First-principles data

| compound | space group | case | theory | remark | result |
|---|---|---|---|---|---|
| hexagonal SiC | #186 | 4H structure, tensile strain applied along [2-1-13], other strain components free to relax | r2SCAN | - | stiffness of the softest long-wavelength acoustic wave (at 15% tensile strain) 68.4 GPa |
| InP | F-43m | under a constant hydrostatic pressure of 4 GPa, in tension along [100], other stresses relaxed, stress and strain counted from the hydrostatic state | r2SCAN | - | stiffness of the softest long-wavelength acoustic wave (at 20% tensile strain) 2.4 GPa; stiffness of the softest long-wavelength acoustic wave (at 25% tensile strain) -0.4 GPa |
| rhombohedral Al2O3 | #167 | corundum-type, [2-1-10] tensile loading, remaining stresses kept at zero | r2SCAN | past the first instability in r2SCAN | stiffness of the softest long-wavelength acoustic wave (at 15% tensile strain) -68.5 GPa |
| monoclinic HfO2 | #14 | baddeleyite, a < b < c, β = 100°, compressive load ∥ [001], other σ_ij = 0 | r2SCAN | the structure may change to another form before the highest stress; past the first instability in r2SCAN | stiffness of the softest long-wavelength acoustic wave (at 30% compressive strain) -88.9 GPa |
| cubic Mo | #229 | under (112)[-1-11] shear, all other stress components relaxed | r2SCAN | - | stiffness of the softest long-wavelength acoustic wave (at 17.5% shear strain) 9.8 GPa |
| Nb | Im-3m | in shear on (110) along [1-11], other stresses relaxed | r2SCAN | the structure may change to another form before the highest stress | stiffness of the softest long-wavelength acoustic wave (at 21% shear strain) 5.1 GPa |
| orthorhombic TiSi2 | #70 | C54-type cell with c > a > b, one-dimensional strain along the normal to (100), lateral dimensions kept constant | r2SCAN | - | stiffness of the softest long-wavelength acoustic wave (at 10.5% tensile strain) 51.0 GPa |
| cubic Rh | #225 | isotropic in-plane tensile strain, (110) orientation, out-of-plane lattice spacing optimized | r2SCAN | run without spin, though a magnetic state lies lower at the highest stress; past the first instability in r2SCAN | stiffness of the softest long-wavelength acoustic wave (at 10% biaxial strain) 42.9 GPa; stiffness of the softest long-wavelength acoustic wave (at 12% biaxial strain) 25.7 GPa |
| cubic GaAs | #216 | pulled along [100] under a steady isostatic pressure of 4 GPa, otherwise free to deform, stress and strain zeroed after pressurization | r2SCAN | - | stiffness of the softest long-wavelength acoustic wave (at 27.5% tensile strain) 1.8 GPa |
| cubic NiAl | #221 | [001] shear on (110) at fixed hydrostatic p = 8 GPa, other σ_ij relaxed, σ and ε taken with respect to the unsheared state at p | r2SCAN | past the first instability in r2SCAN | stiffness of the softest long-wavelength acoustic wave (at 21% shear strain) -6.9 GPa |
| hexagonal AlN | #186 | WZ, [10-11] tension, other σ_ij = 0 | r2SCAN | - | stiffness of the softest long-wavelength acoustic wave (at 17.5% tensile strain) 42.2 GPa |
| Si | Fd-3m | under a constant hydrostatic pressure of 4 GPa, in tension along [100], other stresses relaxed, stress and strain counted from the hydrostatic state | r2SCAN | - | stiffness of the softest long-wavelength acoustic wave (at 22.5% tensile strain) 2.6 GPa |
| hexagonal Ru | #194 | under uniaxial compression along [10-10], all other stress components relaxed | r2SCAN | past the first instability in r2SCAN | stiffness of the softest long-wavelength acoustic wave (at 11% compressive strain) 55.2 GPa |
| Cu | Fm-3m | in uniaxial strain normal to (100), lateral lattice held | r2SCAN | past the first instability in r2SCAN | stiffness of the softest long-wavelength acoustic wave (at 18% tensile strain) -4.5 GPa; stiffness of the softest long-wavelength acoustic wave (at 21% tensile strain) -6.9 GPa; stiffness of the softest long-wavelength acoustic wave (at 27% tensile strain) -10.1 GPa |
| rhombohedral LiTaO3 | #161 | LiNbO3-type structure, in hydrostatic tension | r2SCAN | - | stiffness of the softest long-wavelength acoustic wave (at 4.5% mean linear strain) 4.6 GPa |
| cubic Ge | #227 | under uniaxial compression along [110], all other stress components relaxed | r2SCAN | - | stiffness of the softest long-wavelength acoustic wave (at 14% compressive strain) 3.1 GPa |
| rhombohedral LiNbO3 | #161 | LiNbO3-type, uniaxial strain perpendicular to (10-10), lateral lattice parameters fixed | r2SCAN | - | stiffness of the softest long-wavelength acoustic wave (at 7.5% tensile strain) 16.4 GPa |
| cubic Al | #225 | under (001)[100] shear, all other stress components relaxed | r2SCAN | past the first instability in r2SCAN | stiffness of the softest long-wavelength acoustic wave (at 17.5% shear strain) -1.4 GPa |
| tetragonal WSi2 | #139 | C11b phase, hydrostatic tensile loading | r2SCAN | - | stiffness of the softest long-wavelength acoustic wave (at 6% mean linear strain) 113.2 GPa; stiffness of the softest long-wavelength acoustic wave (at 8% mean linear strain) 88.5 GPa |
| cubic Ta | #229 | under uniaxial tension along [110], all other stress components relaxed | r2SCAN | - | stiffness of the softest long-wavelength acoustic wave (at 7.5% tensile strain) 21.1 GPa |
| cubic CoSi2 | #225 | fluorite phase, compressive loading parallel to [100], uniaxial stress condition | r2SCAN | - | stiffness of the softest long-wavelength acoustic wave (at 12% compressive strain) 3.5 GPa |
| monoclinic Ga2O3 | #12 | β-Ga2O3-type structure, b < c < a, β = 104°, equibiaxial tensile strain in the (100) plane, relaxed along the plane normal | r2SCAN | - | stiffness of the softest long-wavelength acoustic wave (at 4% biaxial strain) 42.3 GPa; stiffness of the softest long-wavelength acoustic wave (at 6% biaxial strain) 27.6 GPa |
| ZrN | Fm-3m | in shear on (111) along [11-2], other stresses relaxed | r2SCAN | past the first instability in r2SCAN | stiffness of the softest long-wavelength acoustic wave (at 28% shear strain) 29.9 GPa; stiffness of the softest long-wavelength acoustic wave (at 31.5% shear strain) 14.4 GPa; stiffness of the softest long-wavelength acoustic wave (at 35% shear strain) 2.6 GPa |
| cubic CdTe | #216 | under (111)[1-10] shear, all other stress components relaxed | r2SCAN | - | stiffness of the softest long-wavelength acoustic wave (at 35% shear strain) 0.8 GPa |